Computed values

- Sc6SnGeO4 (C2/m): PBEsol ΔH_f -2.22 eV per atom
- Mg2AgO6Br (R3): PBEsol+D3(BJ) (remark: doubtful: it includes the strain energy of another functional's geometry) ΔH_f -0.96 eV per atom
- VMo2S4 (C2/m): PET-OMat-S (machine-learned potential) ΔH_f -0.79 eV per atom
- KCl3 (R-3m): PBEsol+D3(BJ) ΔH_f -1.15 eV per atom
- CdZnSe2 (Pmc2_1): HSE06 ΔH_f -0.80 eV per atom
- Fe2PtPd3Ir2 (Pmmm): PET-OMat-S (machine-learned potential) ΔH_f -0.01 eV per atom
- Ga4Al2NSb5 (Pm): PBEsol ΔH_f 0.01 eV per atom
- BaIr2Sn5 (Immm): MACE-MPA-0 (machine-learned potential) ΔH_f -0.34 eV per atom
- Hf3BN2 (Immm): SOGGA ΔH_f -1.58 eV per atom
- Hf2Co3Ge (P63/mmc): BEEF-vdW (remark: doubtful: it includes the strain energy of another functional's geometry) ΔH_f -0.47 eV per atom
- Na2SrSnSe4 (I-42m): r2SCAN ΔH_f -1.27 eV per atom
- KClF6 (R-3m): SCAN (remark: doubtful: it includes the strain energy of another functional's geometry) ΔH_f -1.29 eV per atom
- Sn2Sb2O7 (C2/m): PBEsol ΔH_f -1.25 eV per atom
- Al3Se2S (P3m1): PET-OMat-S+D3(BJ) (machine-learned potential) ΔH_f -0.73 eV per atom
- In2Al2As3Sb (R3m): PBEsol ΔH_f -0.21 eV per atom
- Cd2HgZnS4 (P1): PBEsol ΔH_f -0.54 eV per atom
- SrY2F8 (P4/mmm): vdW-DF-C09 ΔH_f -4.29 eV per atom
- AsTlF6 (R-3): r2SCAN ΔH_f -2.00 eV per atom
- C6H4F8N2O6 (P-1): rVV10 ΔH_f -0.84 eV per atom
- NiAgPd2In2 (P3m1): r2SCAN ΔH_f -0.32 eV per atom
- Sr4PbSeI2 (P2/m): MS1 (remark: doubtful: it includes the strain energy of another functional's geometry) ΔH_f -1.44 eV per atom
- Mg4IrCu3 (P4/mmm): LDA (remark: doubtful: it includes the strain energy of another functional's geometry) ΔH_f -0.13 eV per atom
- Sn2BAs (Cmcm): r2SCAN ΔH_f 0.41 eV per atom
- SrPd2GeP (I4mm): MS0 (remark: doubtful: it includes the strain energy of another functional's geometry) ΔH_f -0.79 eV per atom